Simulation summary

| formula | case | functional | remark | energy of substitutional F paired with an Ir-site vacancy, relative to the lowest-energy F state there [eV] |
|---|---|---|---|---|
| diffusion of F along the coincidence interface between Ir(111) and Ti-terminated TiN(111) | commensurate 16:13 interface supercell, rotated 13.9°, TiN strained 0.8%/0.8% | RPBE | the same calculation in r2SCAN missed its lab check; an idealized interface; metastable, as the host can rebuild around the defect | 0.51 |